DFT results

* ordered Mg0.5Zn0.5Se (space group P-4m2), Co_Zn center, an ordered alloy, with the pure elements as reservoirs: rev-vdW-DF2 with HSE06 band edges (remark: not checked against measurements) formation energy with the Fermi level at midgap 1.74 eV, q minimizing the formation energy E_f(q) at EF = Eg/2 above the VBM 0.00 e